Simulation summary

We ran SOGGA on Cs₂Sc₂Bi₂S [I4/mmm] (remark: doubtful: it includes the strain energy of another functional's geometry) and found that its E_f is -1.0 eV atom⁻¹.
We ran HSE06 hybrid DFT on SrPdZnAs₂ [I4̄m2] (remark: doubtful: it includes the strain energy of another functional's geometry) and found that its E_f is -0.7 eV atom⁻¹.